| Compound | Symmetry | Case | Functional | Remark | Result |
|---|---|---|---|---|---|
| Ni6InSb | P-6m2 | - | LDA | - | volume 12.1 Å³/atom |
| In<sub>5</sub>N<sub>3</sub>P<sub>2</sub> | R3m, #160 | - | r²SCAN | without LO-TO splitting | top optical phonon 547 cm-1 |
| Li2AgPS4 | I-42m | - | MACE-MPA-0 (machine-learned potential) | - | volume 20.4 Å³/atom |
| CaGa<sub>2</sub>S<sub>2</sub>Se<sub>2</sub> | Cccm, #66 | - | HSE06 | - | lowest optical phonon at the zone centre (negative if imaginary) 52.16 cm⁻¹ |
| Cu<sub>2</sub>ZnSiO<sub>4</sub> | C2/m, #12 | - | PBEsol | - | volume 10.3 Å³/atom |
| SnSe | P3m1, #156 | -1.2% biaxial strain in the (0001) plane | rVV10 | doubtful: it relaxed to a cell whose proportions differ from the given one's by over 8%; without LO-TO splitting | top optical phonon 168 cm-1 |
| YScV<sub>2</sub>O<sub>8</sub> | I-4m2, #119 | - | PBEsol | - | birefringence (extraordinary less ordinary index) 0.222 |
| Ta4CN3 | P2/m | - | BLYP | - | density of states within about 0.2 eV of the Fermi level 0.328 states/eV per atom |
| Ti<sub>3</sub>TaO<sub>7</sub> | C222<sub>1</sub>, #20 | - | PBEsol | - | density of states within about 0.4 eV of the Fermi level 0.618 states/eV per atom; spin polarisation near the Fermi level 30.63 %; largest spin moment on one atom 0.374 μB |
| V<sub>3</sub>B<sub>4</sub> | Immm, #71 | +2% uniaxial strain along [100] | r²SCAN | without LO-TO splitting | top optical phonon 904 cm-1 |
| Li<sub>3</sub>YSb<sub>2</sub> | P-3m1, #164 | - | MS2 | - | volume 20.8 Å³/atom |
| La<sub>2</sub>CoGe | R3m, #160 | - | HSE06 | without LO-TO splitting | top optical phonon 237 cm-1 |